Simulation summary

Compound, Symmetry, Case, Method, Result
trigonal RuRhCo2, P3m1, "(0001) biaxial strain, ε∥ = +1.5%, ε⊥ = 0", PBE, density of states within about 0.2 eV of the Fermi level 1.085 states/eV per atom; mean Fermi velocity 3.519 10⁵ m/s; spin polarisation near the Fermi level -12.23 %; largest spin moment on one atom 1.804 μB
trigonal NbReS2Se2, P3m1, -, PBE+D3(BJ), density of states within about 0.2 eV of the Fermi level 0.724 states/eV per atom; spin polarisation near the Fermi level 12.02 %; largest spin moment on one atom 0.310 μB
tetragonal SrAl2PbO6, P4/mmm, -, PBE, density of states within about 0.2 eV of the Fermi level 0.700 states/eV per atom
tetragonal BiMnO2S, P4mm, lattice fixed to that of BiCoO2S, AM05, density of states within about 0.2 eV of the Fermi level 0.167 states/eV per atom; spin polarisation near the Fermi level 99.57 %; largest spin moment on one atom 3.534 μB
tetragonal Cs2LiAsBr6, P4/mmm, -, PBE, density of states within about 0.2 eV of the Fermi level 0.220 states/eV per atom
ZrTaCN, R3m, -, WC, density of states within about 0.2 eV of the Fermi level 0.312 states/eV per atom; mean Fermi velocity 7.306 10⁵ m/s
tetragonal Co3Pt2Cu3, P4mm, "+1.8% shear, axes [001] and [110]", LDA, density of states within about 0.2 eV of the Fermi level 0.912 states/eV per atom; spin polarisation near the Fermi level -51.61 %; largest spin moment on one atom 1.644 μB
tetragonal W2V3C5, I-4m2, -, PBEsol, density of states within about 0.2 eV of the Fermi level 0.643 states/eV per atom